Simulation summary

WTiSiN in Pmm2 was studied in optB88-vdW, where its mean atomic volume equals 12.9 A^3/atom.

TiHf2 in Cmmm was studied in DFT (PBEsol), where its formation energy from the elements equals 0.13 eV atom⁻¹.

RbCaSbCl6 in P312 was studied in hybrid DFT (HSE06), where its formation energy from the elements equals -1.75 eV atom⁻¹.

Within HSE06+D3(BJ), Sc2N in R-3m is found to have a calculated band gap Eg of 0.00 eV.

Within vdW-DF-C09, Cu3Zn2Al in Cmmm is found to have a mean atomic volume of 12.3 A^3/atom.

AlYPd2 in P4/mmm was studied in PET-OMat-S (machine-learned potential), where its mean atomic volume equals 17.9 A^3/atom.

PbB2SnO6 in R-3 was studied in DFT (r2SCAN), where its total (electronic + ionic) dielectric constant equals 14.4.

Within r²SCAN+rVV10, Ta3MnS8 in R-3m is found to have a formation energy from the elements of -1.17 eV atom⁻¹.

Within DFT (LDA), NiGa in Cmcm (keeping the NbGa lattice) is found to have an electronic DOS in a window of about ±0.2 eV centered on the Fermi energy of 0.761 states/eV per atom and an average Fermi velocity of 4.739 10⁵ m/s.

Within DFT (PBEsol), MgSi5 in P-6m2 is found to have a mean atomic volume of 15.2 A^3/atom.

Within DFT (PBEsol), Sr4BeCdP2As2 in Pm is found to have a hole effective mass (harmonic mean over directions) of 0.162 m0, a modulus of rigidity (Hill average) of 17.72 GPa, a modulus of elasticity (Hill average) of 45.84 GPa, a Poisson's ratio (Voigt–Reuss–Hill average) of 0.294 and a speed of sound (longitudinal, polycrystalline) of 3.799 km s⁻¹.

Within WC, ordered GaP0.25As0.5Sb0.25 in P-4m2 (remark: doubtful: the gap is so narrow that the bands may be inverted) is found to have a hole effective mass (harmonic mean over directions) of 0.058 m0.

PdPt5Cu2 in I4/mmm was studied in WC, where its calculated band gap Eg equals 0.00 eV.

Within DFT (PBEsol), ordered YInSe1.5S1.5 in P1 is found to have a modulus of rigidity (Hill average) of 17.81 GPa, a modulus of elasticity (Hill average) of 48.83 GPa, a highest Gamma-point phonon wavenumber of the calculated cell of 303.8 cm^-1, a ΔE_mix vs. R3c YInSe3 and R3c YInS3 of 3.820 meV/atom, a Poisson's ratio (Voigt–Reuss–Hill average) of 0.371 and a speed of sound (longitudinal, polycrystalline) of 4.215 km s⁻¹.

Within DFT (r2SCAN), LaBN2 in R-3m (ε_biax = -1.5% in the (10-10) plane) is found to have a cell parameter a of 3.955 angstrom, a lattice parameter c of 14.80 angstrom, a crystallographic density Dx of 4.479 g cm⁻³, a mean nearest-neighbour distance of 1.632 angstrom, a shortest center-to-vertex distance in the B coordination polyhedron of 1.334 angstrom and a maximum first-shell bond length around boron of 1.334 angstrom.

TiSi2C3 in P6_3mc (+3% [0001] uniaxial strain) was studied in hybrid DFT (HSE06), where its calculated band gap Eg equals 1.59 eV.